Cr3Ge (Fm-3m) by LDA (VWN) -> electronic density of states near the Fermi level (within about 0.2 eV) 1.093 states/eV per atom, Fermi velocity averaged over the Fermi surface 2.659 10⁵ m/s, highest spin moment of any atom 0.000 μ_B
Ge1 Pt1 W1 (#62) by PET-OMat-S (machine-learned potential) (remark: without LO-TO splitting) -> maximum zone-center phonon frequency (no LO-TO splitting) 244 1/cm
Xe (#229), under 2 GPa by rVV10 -> V/N 45.9 Å³/atom
Mo2 Nb1 O6 Ti1 (#146) by MS0 -> net magnetic moment μ 0.30 Bohr magnetons per atom
Ag1 Li4 (#87) by SOGGA -> electronic density of states near the Fermi level (within about 0.2 eV) 0.394 states/eV per atom
Sc3O (P6322) by DFT (LDA) -> electronic density of states near the Fermi level (within about 0.2 eV) 1.475 states/eV per atom
As1 P1 Se8 Ti2 (#12) by r²SCAN+D3(BJ) -> distance from selenium to the closest atom in its first coordination shell 2.483 Å, largest Se–ligand distance in the first coordination shell 2.609 Å
Co1 Mn1 Ni4 (#6) by DFT-PBEsol -> average of the 12 shortest interatomic distances from the Mn site 2.473 Å
C1 Ge1 Si4 (#44) by DFT-PBEsol -> V/N 16.9 Å³/atom
Br1 Cd1 Cl2 Rb1 (#123), under uniaxial strain of +2% in the [001] direction, other dimensions fixed by DFT (LDA) -> calculated smallest direct gap 1.508 eV
Pb2 S1 Sn1 Sr1 Te3 (#6) by HLE17 -> conduction-band effective mass 0.36 m0
Al2 La1 Lu1 O6 (#123), under 3 GPa by DFT-HSE06 -> conduction-band effective mass 0.45 m0
ordered Hf0.5Ti2.5Ge2 (#83) by mBEEF -> electronic density of states near the Fermi level (within about 0.2 eV) 0.803 states/eV per atom
F6 Mg1 V1 (#12), C2/m configuration, 100% heteroatomic pairs by DFT-HSE06 -> V/N 13.6 Å³/atom
C1 O1 (#62), under 1 GPa by mBJ (remark: doubtful) -> hole effective mass (harmonic mean over directions) 6.668 m0
YZr2Rh4Zn (R-3m) by PET-MAD-S 1.6 (machine-learned potential) -> isotropic shear modulus μ (Hill approximation) 20.59 GPa, aggregate Young's modulus Y (VRH) 58.98 GPa, C11 202.5 GPa, C12 131.2 GPa, C13 113.1 GPa, C33 190.1 GPa